Calculated properties

## HfZrO4 (HZO) (space group I41md), electrons
HSE06 + SOC results
S (900 K, doping 1e+18 cm⁻³): -828 μV K⁻¹
S (900 K, doping 1e+19 cm⁻³): -630 μV K⁻¹
S (900 K, doping 1e+20 cm⁻³): -432 μV K⁻¹
S (900 K, doping 1e+21 cm⁻³): -237 μV K⁻¹

## stillwellite-type lead borophosphate, electrons
HSE06 + SOC results
S (900 K, doping 1e+18 cm⁻³): -753 μV K⁻¹
S (900 K, doping 1e+19 cm⁻³): -555 μV K⁻¹
S (900 K, doping 1e+20 cm⁻³): -357 μV K⁻¹
S (900 K, doping 1e+21 cm⁻³): -164 μV K⁻¹

## V4Bi6CaO20 (space group P-1), electrons
r²SCAN + SOC results
remark: The electrons are so heavy that they may hop rather than move in bands, which the calculation assumes
S (900 K, doping 1e+18 cm⁻³): -760 μV K⁻¹
S (900 K, doping 1e+19 cm⁻³): -561 μV K⁻¹
S (900 K, doping 1e+20 cm⁻³): -363 μV K⁻¹
S (900 K, doping 1e+21 cm⁻³): -164 μV K⁻¹

## CaSiTeO6 (space group P312), holes
HSE06 + SOC results
remark: The holes are so heavy that they may hop rather than move in bands, which the calculation assumes
S (900 K, doping 1e+18 cm⁻³): 914 μV K⁻¹
S (900 K, doping 1e+19 cm⁻³): 716 μV K⁻¹
S (900 K, doping 1e+20 cm⁻³): 517 μV K⁻¹
S (900 K, doping 1e+21 cm⁻³): 318 μV K⁻¹

## Zn2Ge2As3P (space group C2), holes
r²SCAN + SOC results
remark: The undoped crystal's own electrons and holes change the coefficient by 10 μV/K or more up to 10¹⁸ per cm³ at 900 K, and the second set's often at heavier doping and lower temperature too. Those values hang on the gap, and on giving electrons and holes the same relaxation time. r2SCAN usually makes a gap too narrow. HSE06 gives these bands a gap of 1.30 eV
S (900 K, doping 1e+18 cm⁻³): 557 μV K⁻¹
S (900 K, doping 1e+19 cm⁻³): 435 μV K⁻¹
S (900 K, doping 1e+20 cm⁻³): 251 μV K⁻¹
S (900 K, doping 1e+21 cm⁻³): 108 μV K⁻¹

## SiO2 (space group P6322), holes
HSE06 + SOC results
S (900 K, doping 1e+18 cm⁻³): 827 μV K⁻¹
S (900 K, doping 1e+19 cm⁻³): 629 μV K⁻¹
S (900 K, doping 1e+20 cm⁻³): 430 μV K⁻¹
S (900 K, doping 1e+21 cm⁻³): 233 μV K⁻¹

## GaBaSbO5 (space group C2/c), holes
r²SCAN + SOC results
S (900 K, doping 1e+18 cm⁻³): 816 μV K⁻¹
S (900 K, doping 1e+19 cm⁻³): 618 μV K⁻¹
S (900 K, doping 1e+20 cm⁻³): 420 μV K⁻¹
S (900 K, doping 1e+21 cm⁻³): 223 μV K⁻¹

## beta-Ca2SiO4 (space group P21/c), electrons
HSE06 + SOC results
S (900 K, doping 1e+18 cm⁻³): -541 μV K⁻¹
S (900 K, doping 1e+19 cm⁻³): -344 μV K⁻¹
S (900 K, doping 1e+20 cm⁻³): -161 μV K⁻¹

## rock-salt potassium bromide, holes
r²SCAN + SOC results
S (900 K, doping 1e+18 cm⁻³): 810 μV K⁻¹
S (900 K, doping 1e+19 cm⁻³): 612 μV K⁻¹
S (900 K, doping 1e+20 cm⁻³): 414 μV K⁻¹
S (900 K, doping 1e+21 cm⁻³): 224 μV K⁻¹

## Si5O(PO4)6 (silicon oxide phosphate) (space group R-3), electrons
HSE06 + SOC results
S (900 K, doping 1e+18 cm⁻³): -558 μV K⁻¹
S (900 K, doping 1e+19 cm⁻³): -361 μV K⁻¹
S (900 K, doping 1e+20 cm⁻³): -175 μV K⁻¹

## anosovite-type tantalum(V) nitride, holes
HSE06 + SOC results
S (900 K, doping 1e+18 cm⁻³): 679 μV K⁻¹
S (900 K, doping 1e+19 cm⁻³): 481 μV K⁻¹
S (900 K, doping 1e+20 cm⁻³): 285 μV K⁻¹
S (900 K, doping 1e+21 cm⁻³): 107 μV K⁻¹

## In2Se3 (space group Imm2), electrons
r²SCAN + SOC results
remark: The undoped crystal's own electrons and holes change the coefficient by 10 μV/K or more up to 10¹⁸ per cm³ at 900 K, and the second set's often at heavier doping and lower temperature too. Those values hang on the gap, and on giving electrons and holes the same relaxation time. r2SCAN usually makes a gap too narrow. HSE06 gives these bands a gap of 1.14 eV
S (900 K, doping 1e+18 cm⁻³): -324 μV K⁻¹
S (900 K, doping 1e+19 cm⁻³): -207 μV K⁻¹
S (900 K, doping 1e+20 cm⁻³): -78 μV K⁻¹

## BaAlNbO5 (space group C2/c), electrons
r²SCAN + SOC results
S (900 K, doping 1e+18 cm⁻³): -814 μV K⁻¹
S (900 K, doping 1e+19 cm⁻³): -616 μV K⁻¹
S (900 K, doping 1e+20 cm⁻³): -418 μV K⁻¹
S (900 K, doping 1e+21 cm⁻³): -220 μV K⁻¹

## MgP2 (space group P43212), holes
r²SCAN + SOC results
S (900 K, doping 1e+18 cm⁻³): 781 μV K⁻¹
S (900 K, doping 1e+19 cm⁻³): 584 μV K⁻¹
S (900 K, doping 1e+20 cm⁻³): 386 μV K⁻¹
S (900 K, doping 1e+21 cm⁻³): 191 μV K⁻¹

## skutterudite iridium triarsenide, holes
HSE06 + SOC results
S (900 K, doping 1e+18 cm⁻³): 330 μV K⁻¹
S (900 K, doping 1e+19 cm⁻³): 178 μV K⁻¹
S (900 K, doping 1e+20 cm⁻³): 67 μV K⁻¹

## SnMgTe2 (space group R-3m), electrons
HSE06 + SOC results
S (900 K, doping 1e+18 cm⁻³): -113 μV K⁻¹
S (900 K, doping 1e+19 cm⁻³): -131 μV K⁻¹
S (900 K, doping 1e+20 cm⁻³): -189 μV K⁻¹
S (900 K, doping 1e+21 cm⁻³): -88 μV K⁻¹